We ran optB88-vdW on orthorhombic Zr3Ru (Immm, no. 71) (remark: without LO-TO splitting) and found that its top optical phonon is 220 cm-1. When tetragonal KMg4Sb3 (P4/mmm, no. 123) is calculated with DFT (LDA), the theoretical smallest direct gap is 1.044 eV. When trigonal SnSi2Ge3 (P3m1, no. 156) is calculated with DFT-PBEsol, the lowest optical phonon at the zone centre (negative if imaginary) is 46.85 cm⁻¹. We ran HISS on cubic PdAg3 (Pm-3m, no. 221) and found that its mean Fermi velocity is 11.77 10⁵ m/s.